Cs₃NbO₂S₂ (Imm2) | r²SCAN (remark: doubtful) | harmonic mean of the directional hole effective masses: 3.100 m₀
RhPTe (P213) | LDA | harmonic mean of the directional hole effective masses: 0.289 m₀
Na₃CuAgAuC₆ (Cm) | r2SCAN+SOC | harmonic mean of the directional hole effective masses: 1.142 m₀ | enthalpy of mixing ΔH_mix from the C2/m end members Na₃Ag₂AuC₆ and Na₃Cu₂AuC₆: 0.710 meV atom⁻¹
Cs₄AuCuAs₂ (C2/m) | PBEsol | harmonic mean of the directional hole effective masses: 0.863 m₀ | Hill shear modulus: 5.85 GPa | Young's modulus (Voigt–Reuss–Hill average): 15.85 GPa | ν (Hill average): 0.354 | longitudinal wave speed c_L in a polycrystal: 2.123 km/s